formula; symmetry; system; method; result; expt.
Co6Ni9Ga; #166; -; r2SCAN meta-GGA; ΔHf -0.01 eV atom⁻¹; -
BiFe2SbO6; #146; -; r2SCAN+U; calculated energy band gap 2.45 eV; -
Li3ScMo2Ir6; #71; -; r2SCAN+rVV10; net magnetization 0.00 μB per atom; -
HfZr2GeO8; #121; temperature: 300; Boltzmann equation in r2SCAN; "r²SCAN-calculated mean κph at 300 K 4.9 W/(m K); lowest directional κL at 300 K (r2SCAN, phonon BTE) 4.28 W/(m K); highest-to-lowest directional ratio of lattice thermal conductivity κl at 300 K obtained by solving the BTE with r2SCAN force constants 1.23; average phonon broadening relative to mode frequency at 300 K from the BTE with the r2SCAN functional 2.13 %; off-diagonal share of the lattice thermal conductivity at 300 K from r2SCAN Boltzmann transport 8.91 %"; -
Na2SnSCl2; #44; -; r2SCAN+rVV10; net magnetization 0.00 μB per atom; -
Cs2Cd2Te3; #87; -; r2SCAN+rVV10; "modulus of rigidity (G) 5 GPa; modulus of elasticity 15 GPa"; -
lithium metavanadate; #161; (11-20) slab; DFT (PBEsol); specific surface energy 0.78 J/m2; -
Bi2SnTe4; #166; -; HSE06+D3; "calculated direct band gap 0.61 eV; calculated density 7.79 g/cm³; energy relative to competing phases 0 meV/atom"; density 7.49 g/cm³ (trigonal, calculated from lattice parameters)